{"compound": "isolated Pd adatom on Mo(211)", "method": "r²SCAN+rVV10", "remark": "the slab's magnetism may be an artefact", "shortest adatom–Mo bond length at the saddle point of the hop with the lowest activation energy [Å]": 2.60, "height above the topmost atom of the clean surface at the saddle point of the lowest-barrier hop [Å]": 1.38, "Bader partial charge at the lowest-barrier hop's transition state [e]": -0.57, "size of the adatom's Hirshfeld spin moment at the activated state of the easiest hop [μ_B]": 0.01}